DFT results

Compound  Case  Functional  Remark  Result
reaction Rh(hfac)(CO)2* + O* → Rh(CF3C(O)CC(CF3)O)(CO)2* + OH* on Rh(111) precovered with 7.6 O per nm²  1.57 nm² cell, hfac: hexafluoroacetylacetonate  rev-vdW-DF2  the layer has a lower arrangement that the search missed; the barrier may be too high, as the path starts above the reactants' lowest state; the layer rearranges into a higher form than its reference, and a lower one may exist; the search may have missed a lower arrangement of the layer  C–H distance in the transition state, breaking bond 1.48 Å; transition-state H–O distance for the bond being formed 1.17 Å; ν‡ (magnitude of the imaginary frequency, fixed slab) 1336 1/cm; total net Bader charge of the adsorbed species in the TS geometry -0.95 e; zero-point energy correction to the forward activation energy -0.21 eV
the reaction Ru(C6H6)(chd)* → Ru(cyclo[CCHCHCHCHCH])(chd)* + H* on Ru(10-15) precovered with 5.9 CO per nm²  1.69 nm² cell, chd: 1,3-cyclohexadiene  rev-vdW-DF2  -  C–H distance in the transition state, breaking bond 1.60 Å; ν‡ (magnitude of the imaginary frequency, fixed slab) 727 1/cm; total net Bader charge of the adsorbed species in the TS geometry -0.24 e; zero-point energy correction to the forward activation energy -0.13 eV